| Crystal | Space group | System | Theory | Remark | Result |
|---|---|---|---|---|---|
| Nb9Te16Se2 | Cm | middle pair | SCAN+rVV10 | doubtful: it includes the strain energy of another functional's geometry | E(pair) − E(isolated defects) 0.266 eV |
| cubic Cl6K2NaU | Fm-3m | - | OFR2 | - | volume 30.2 Å^3/atom |
| hexagonal In2Se | P63/mmc | (0001)-oriented surface, film thickness 11.3 Å | PET-OMat-S (machine-learned potential) | - | surface energy 0.17 J/m² |
| Cu3Sn | Pm-3m | - | r²SCAN+SOC | - | density of states within about 0.2 eV of the Fermi energy 0.265 states/eV per atom; avg. Fermi velocity v_F 11.27 10⁵ m/s |
| V2Se3 | Cm | (010) surface, 15.5 Å film | DFT (r2SCAN) | - | magnetic moment per atom 0.80 Bohr magnetons per atom |
| trigonal CrHfN3Ti | P3m1 | - | MACE-MPA-0 (machine-learned potential) | not the ground state | C44 122.5 GPa; ν_H 0.296; longitudinal wave velocity of the polycrystalline aggregate 6.640 km s⁻¹; speed of sound (shear waves, polycrystal) 3.573 km s⁻¹; Debye temperature Θ_D from the average sound velocity 555.4 K |
| Au14CuGe | Amm2 | neutral Cu-on-Au antisite (site 2 of 7), 32-atom cell | r²SCAN+SOC | - | density of states within about 0.4 eV of the Fermi energy 0.319 states/eV per atom |
| cubic Cu4NiZr | F-43m | neutral Zr vacancy (V_Zr), 24-atom cell, chemical potentials of the pure elements | hybrid DFT (HSE06) | doubtful: it includes the strain energy of another functional's geometry | defect formation enthalpy ΔH_f 3.70 eV |